DFT results

r2SCAN+rVV10 predicts that C18H16O5S (No. 2) has a distance to the next valence band of 0.01 eV.